DFT results

PtAl4Sn [P4/mmm] by HSE → bulk elastic modulus 93 GPa
CuSn3O4 [Amm2] by rVV10 (remark: without LO-TO splitting) → highest optical phonon frequency at Γ 509 1/cm
KMgPCl6 [P312], (10-10) plane strained biaxially by +3.6% by GGA-PBEsol → E_strained − E_unstrained 5.915 meV atom⁻¹, mean biaxial stress (tension positive) 0.924 GPa
SrAg2SiSSe3 [P1] by r²SCAN → unit-cell edge length a 6.282 Å, b lattice parameter 6.347 Å, unit-cell edge length c 6.370 Å, ρ 5.111 g/cm^3, mean nearest-neighbour distance 2.426 Å
CClN [Pmmn], under 3 GPa pressure by r2SCAN+D3(BJ) → lowest zone-centre optic mode frequency (negative when imaginary) 93.28 1/cm
MgZn4Se2Te3 [R3m], uniaxial strain ε = -1% along [1-100] by rev-vdW-DF2 → calculated band-gap energy 0.45 eV
Ca3Ag2Zn [P2/m] by r²SCAN → mean density of states in a window of roughly ±0.4 eV centred on EF 0.674 states/eV per atom
LaNiAgGa [R3m] by SevenNet-0 (machine-learned potential) → V/N 20.6 A^3/atom